Computed values

Calculations on SrGaO2Cl (C2/m) with DFT (r2SCAN) yield an electron occupation of the 4s subshell per gallium atom of 0.5, a band center ε_4s − E_VBM of occupied Ga states of -4.93 eV, an electron occupation of the 4p subshell per gallium atom of 0.7, a band center ε_4p − E_VBM of occupied Ga states of -2.83 eV, an electron occupation of the 2p subshell per oxygen atom of 5.1 and a band center ε_2p − E_VBM of occupied O states of -1.73 eV. With r2SCAN+rVV10, we obtain for Rb3YU2Te6 (C2/m) an electron occupation of the 4p subshell per rubidium atom of 6.0, a band center ε_4p − E_VBM of occupied Rb states of -12.27 eV, an electron occupation of the 4d subshell per yttrium atom of 1.8, an electron occupation of the 6d subshell per uranium atom of 2.0, an electron occupation of the 5f subshell per uranium atom of 3.2 and a band center ε_5f − E_VBM of occupied U states of -0.20 eV. Calculations on Hf2As2TeS (Imm2) with DFT (r2SCAN) yield an electron occupation of the 5d subshell per hafnium atom of 3.0, an electron occupation of the 4s subshell per arsenic atom of 1.6, an arsenic 4s band centre (filled states only, Fermi level at zero) of -10.90 eV, an electron occupation of the 4p subshell per arsenic atom of 3.5, an arsenic 4p band centre (filled states only, Fermi level at zero) of -3.05 eV and an electron occupation of the 5s subshell per tellurium atom of 1.7. Calculations on Cr3NiN (P21/m) with DFT (r2SCAN) yield an electron occupation of the 3d subshell per chromium atom of 4.9, a chromium 3d band centre (filled states only, Fermi level at zero) of -2.23 eV, an electron occupation of the 3d subshell per nickel atom of 8.8, a nickel 3d band centre (filled states only, Fermi level at zero) of -2.18 eV, an electron occupation of the 2p subshell per nitrogen atom of 4.2 and a nitrogen 2p band centre (filled states only, Fermi level at zero) of -5.63 eV. Calculations on Co2FeRhSe6 (R3) with DFT (r2SCAN) yield an electron occupation of the 4p subshell per selenium atom of 4.4 and a selenium 4p band centre (filled states only, Fermi level at zero) of -3.97 eV. Calculations on Bi2Po2Se (R-3m) with r2SCAN+rVV10 yield an electron occupation of the 6s subshell per bismuth atom of 2.0, a band center ε_6s − E_VBM of occupied Bi states of -10.72 eV, an electron occupation of the 6p subshell per bismuth atom of 2.6, an electron occupation of the 6p subshell per polonium atom of 4.2, a band center ε_6p − E_VBM of occupied Po states of -2.24 eV and an electron occupation of the 4p subshell per selenium atom of 4.6. With DFT (r2SCAN), we obtain for YMo2Ga4 (I4/mmm) an electron occupation of the 4d subshell per yttrium atom of 2.2, an yttrium 4d band centre (filled states only, Fermi level at zero) of -2.85 eV, an electron occupation of the 4d subshell per molybdenum atom of 5.4, a molybdenum 4d band centre (filled states only, Fermi level at zero) of -2.43 eV, an electron occupation of the 4s subshell per gallium atom of 1.0 and a gallium 4s band centre (filled states only, Fermi level at zero) of -7.46 eV. Calculations on Pb3CdF8 (Pm-3m) with DFT (r2SCAN) yield an electron occupation of the 2p subshell per fluorine atom of 5.7 and a band center ε_2p − E_VBM of occupied F states of -2.65 eV. Calculations on Sc2HfNi4Ge4 (Immm) with DFT (r2SCAN) yield an electron occupation of the 3d subshell per scandium atom of 1.9, a scandium 3d band centre (filled states only, Fermi level at zero) of -2.32 eV, an electron occupation of the 5d subshell per hafnium atom of 3.1, a hafnium 5d band centre (filled states only, Fermi level at zero) of -2.63 eV, an electron occupation of the 3d subshell per nickel atom of 8.9 and a nickel 3d band centre (filled states only, Fermi level at zero) of -2.11 eV. Calculations on RbCdPuS3 (P21/m) with r2SCAN+rVV10 yield an electron occupation of the 4p subshell per rubidium atom of 6.0, a band center ε_4p − E_VBM of occupied Rb states of -11.57 eV, an electron occupation of the 4d subshell per cadmium atom of 10, a band center ε_4d − E_VBM of occupied Cd states of -9.46 eV, an electron occupation of the 6d subshell per plutonium atom of 2.1 and an electron occupation of the 5f subshell per plutonium atom of 5.3. With DFT (r2SCAN), we obtain for CuNi3Se6 (R3) an electron occupation of the 3d subshell per copper atom of 9.6, a copper 3d band centre (filled states only, Fermi level at zero) of -3.12 eV, an electron occupation of the 3d subshell per nickel atom of 8.6, a nickel 3d band centre (filled states only, Fermi level at zero) of -2.48 eV, an electron occupation of the 4p subshell per selenium atom of 4.4 and a selenium 4p band centre (filled states only, Fermi level at zero) of -3.74 eV. Calculations on Tl2HfBr2Cl4 (C2/m) with r2SCAN+rVV10 yield an electron occupation of the 6s subshell per thallium atom of 2.0, a band center ε_6s − E_VBM of occupied Tl states of -2.95 eV, an electron occupation of the 6p subshell per thallium atom of 0.7, an electron occupation of the 5d subshell per hafnium atom of 2.4, an electron occupation of the 4p subshell per bromine atom of 5.3 and a band center ε_4p − E_VBM of occupied Br states of -1.29 eV. Calculations on Hf5ZnSb3 (P63/mcm) with DFT (r2SCAN) yield an electron occupation of the 5d subshell per hafnium atom of 3.4, a hafnium 5d band centre (filled states only, Fermi level at zero) of -2.38 eV, an electron occupation of the 3d subshell per zinc atom of 9.9, a zinc 3d band centre (filled states only, Fermi level at zero) of -7.60 eV, an electron occupation of the 5s subshell per antimony atom of 1.4 and an antimony 5s band centre (filled states only, Fermi level at zero) of -10.74 eV. With DFT (r2SCAN), we obtain for VMnAs2 (P-3m1) an electron occupation of the 4p subshell per arsenic atom of 3.9 and an arsenic 4p band centre (filled states only, Fermi level at zero) of -3.74 eV. Calculations on Mg3Zn7Ga2 (R-3m) with DFT (r2SCAN) yield an electron occupation of the 3d subshell per zinc atom of 10, a zinc 3d band centre (filled states only, Fermi level at zero) of -8.10 eV, an electron occupation of the 4s subshell per gallium atom of 1.5, a gallium 4s band centre (filled states only, Fermi level at zero) of -6.75 eV, an electron occupation of the 4p subshell per gallium atom of 3.2 and a gallium 4p band centre (filled states only, Fermi level at zero) of -4.12 eV. With r2SCAN+rVV10, we obtain for La3IrSe2 (Fddd) an electron occupation of the 4p subshell per selenium atom of 4.5 and a selenium 4p band centre (filled states only, Fermi level at zero) of -3.88 eV. With DFT (r2SCAN), we obtain for SrZnGaGe2 (I-4m2) an electron occupation of the 3d subshell per zinc atom of 10, a zinc 3d band centre (filled states only, Fermi level at zero) of -7.94 eV, an electron occupation of the 4s subshell per gallium atom of 1.3, a gallium 4s band centre (filled states only, Fermi level at zero) of -6.59 eV, an electron occupation of the 4p subshell per gallium atom of 2.2 and a gallium 4p band centre (filled states only, Fermi level at zero) of -4.49 eV. With DFT (r2SCAN), we obtain for Eu2Fe2Ge2C (C2/m) an electron occupation of the 5d subshell per europium atom of 1.8, an electron occupation of the 4f subshell per europium atom of 6.7, a europium 4f band centre (filled states only, Fermi level at zero) of -0.35 eV, an electron occupation of the 3d subshell per iron atom of 6.7, an iron 3d band centre (filled states only, Fermi level at zero) of -2.64 eV and an electron occupation of the 4s subshell per germanium atom of 1.4. With DFT (r2SCAN), we obtain for InIrO4 (I41md) an electron occupation of the 5s subshell per indium atom of 0.5, an indium 5s band centre (filled states only, Fermi level at zero) of -5.81 eV, an electron occupation of the 5p subshell per indium atom of 0.6, an indium 5p band centre (filled states only, Fermi level at zero) of -4.57 eV, an electron occupation of the 5d subshell per iridium atom of 6.4 and an iridium 5d band centre (filled states only, Fermi level at zero) of -4.13 eV. Calculations on RbNdMo2O8 (Pbcn) with DFT (r2SCAN) yield an electron occupation of the 4p subshell per rubidium atom of 6.0, a band center ε_4p − E_VBM of occupied Rb states of -8.01 eV, an electron occupation of the 5d subshell per neodymium atom of 1.1, a band center ε_5d − E_VBM of occupied Nd states of -2.73 eV, an electron occupation of the 4d subshell per molybdenum atom of 3.4 and a band center ε_4d − E_VBM of occupied Mo states of -3.59 eV. With DFT (r2SCAN), we obtain for Ti5Mn4Ag (P4/mmm) an electron occupation of the 3d subshell per titanium atom of 2.9, a titanium 3d band centre (filled states only, Fermi level at zero) of -1.75 eV, an electron occupation of the 3d subshell per manganese atom of 6.0, a manganese 3d band centre (filled states only, Fermi level at zero) of -1.76 eV, an electron occupation of the 4d subshell per silver atom of 9.8 and a silver 4d band centre (filled states only, Fermi level at zero) of -5.40 eV. With DFT (r2SCAN), we obtain for BiHP4O12 (P-1) an electron occupation of the 6s subshell per bismuth atom of 1.9, a band center ε_6s − E_VBM of occupied Bi states of -7.11 eV, an electron occupation of the 6p subshell per bismuth atom of 1.1, a band center ε_6p − E_VBM of occupied Bi states of -4.70 eV, an electron occupation of the 1s subshell per hydrogen atom of 0.4 and a band center ε_1s − E_VBM of occupied H states of -7.84 eV. Calculations on Ca2Ir2Zn3Sn (Cm) with DFT (r2SCAN) yield an electron occupation of the 5p subshell per tin atom of 3.2 and a tin 5p band centre (filled states only, Fermi level at zero) of -3.27 eV. With DFT (r2SCAN), we obtain for Nd3GaO6 (Cmc21) an electron occupation of the 5d subshell per neodymium atom of 1.2, a band center ε_5d − E_VBM of occupied Nd states of -2.05 eV, an electron occupation of the 4s subshell per gallium atom of 0.6, a band center ε_4s − E_VBM of occupied Ga states of -5.14 eV, an electron occupation of the 4p subshell per gallium atom of 0.8 and a band center ε_4p − E_VBM of occupied Ga states of -2.80 eV.